First-principles data

| Formula | Space group | System | Theory | Remark | Result |
|---|---|---|---|---|---|
| 2H-MoS2 | P63/mmc | B on S's site | r2SCAN+rVV10 | - | Bader charge of the B atom in charge state -1 -0.34 e |
| adsorbed F atom on Si-precovered Mo(110), Si precoverage 16.9 × 10¹⁴ cm⁻² | - | surface cell area 1.12 nm² | rev-vdW-DF2 | - | shortest interfacial F–Si bond, adsorbate F to surface Si 1.61 Å |
| amorphous phase of In-Ga-Zn-O with 2:1:3 cation stoichiometry | - | O atom (bonded to 2 In and 1 Zn; 2.67 Å from the defect) at interstitial H (charge -1; as a hydroxyl; nearest metals In at 2.5 Å, Zn at 2.7 Å, In at 2.8 Å, In at 2.8 Å and In at 3.1 Å) | LAK on r2SCAN geometries | such values missed their lab check; a learned potential made the glass; it may ionize in a larger cell; metals trap two of the electrons, and in HSE06 such forms are almost never as stable as charge +1; includes a lasting rearrangement of the glass | ¹⁷O quadrupole coupling constant (C_Q) 4.97 MHz |
| near-interface dangling-bond defect on a Si atom bonded to three O atoms, in SiO<sub>2</sub> on (001) silicon (model 3) | - | 3.6 Å into the amorphous SiO2 from interface 2, total charge 0, reaction: Si• + HF → Si-F + H | r2SCAN + harmonic transition-state theory | one path at one site in one model; the released atom ends up bonded, not free; only H's modes are counted; no tunnelling; not checked against measurements | KIE (k<sub>H</sub>/k<sub>D</sub>) of the forward reaction at 125 °C 4.7; KIE (k<sub>H</sub>/k<sub>D</sub>) of the forward reaction at 400 °C 2.6 |